Computed values

## reaction Al(Me-amd)* → Al* + Me-amd* on Ru(0001), Me-amd: N,N'-dimethylacetamidinate
harmonic transition-state theory on optB88-vdW//rev-vdW-DF2 results
remark: the same calculation in rev-vdW-DF2 missed its lab check on barriers
log10 of the forward rate constant in s⁻¹ (200 °C): 7.3
log10 of the forward rate constant in s⁻¹ (300 °C): 8.5
log10 of the forward rate constant in s⁻¹ (400 °C): 9.4
log10 of the backward rate constant in s⁻¹ (300 °C, per site at unit coverages): 9.0

## elementary step cyclo[CCCHCH(O)CHCH]* + O* -> cyclo[CCCCHCH(O)CH]* + OH* on the Mo(110) surface
harmonic transition-state theory on RPBE//rev-vdW-DF2 results
log10 of the forward rate constant in s⁻¹ (200 °C, per site at unit coverages): -9.0
log10 of the forward rate constant in s⁻¹ (300 °C, per site at unit coverages): -5.1
log10 of the forward rate constant in s⁻¹ (400 °C, per site at unit coverages): -2.4
log10 of the backward rate constant in s⁻¹ (300 °C, per site at unit coverages): 7.3

## Rh(CH2CHCH2)(CO)2* + H* → Rh(CO)2* + CH3CHCH2* step on the (211) surface of Rh
harmonic transition-state theory on optB88-vdW//rev-vdW-DF2 results
remark: the same calculation in rev-vdW-DF2 missed its lab check on barriers; the saddle is only one stage's, and another may be higher; DFT didn't follow the whole path
log10 of the forward rate constant in s⁻¹ (200 °C, per site at unit coverages): 2.4
log10 of the forward rate constant in s⁻¹ (300 °C, per site at unit coverages): 4.3
log10 of the forward rate constant in s⁻¹ (400 °C, per site at unit coverages): 5.6
log10 of the backward rate constant in s⁻¹ (300 °C, per site at unit coverages): 5.1

## surface dissociation step Ti(NH3)F* + * → Ti(NH2)F* + H* on N/Ti-terminated TiN(100)
harmonic transition-state theory on RPBE//rev-vdW-DF2 results
log10 of the forward rate constant in s⁻¹ (200 °C): 7.4
log10 of the forward rate constant in s⁻¹ (300 °C): 8.2
log10 of the forward rate constant in s⁻¹ (400 °C): 8.8
log10 of the backward rate constant in s⁻¹ (300 °C, per site at unit coverages): 1.6

## reaction Ir(cod)* + O* → Ir* + cyclo[CH(O)CH2CH2CHCHCH2CH2CH]* on Ir(211), cod: 1,5-cyclooctadiene
harmonic transition-state theory on rev-vdW-DF2 results
remark: this method missed its lab check on barriers; a much lower path may exist; only an estimate, as no saddle converged; further bonds break past the saddle
log10 of the forward rate constant in s⁻¹ (200 °C, per site at unit coverages): -23.8
log10 of the forward rate constant in s⁻¹ (300 °C, per site at unit coverages): -17.3
log10 of the forward rate constant in s⁻¹ (400 °C, per site at unit coverages): -12.8
log10 of the backward rate constant in s⁻¹ (300 °C, per site at unit coverages): -6.8